| crystal | system | functional | remark | φ (uncoated substrate) [eV] |
|---|---|---|---|---|
| bare Cu(111) substrate | ordered monolayer of the thiol C12H23F3S (R-SH → RS* + ½ H2, R = 12,12,12-trifluorododecyl), 4.55 molecules per nm², 1 per cell | rev-vdW-DF2 | not checked against measurements | 5.08 |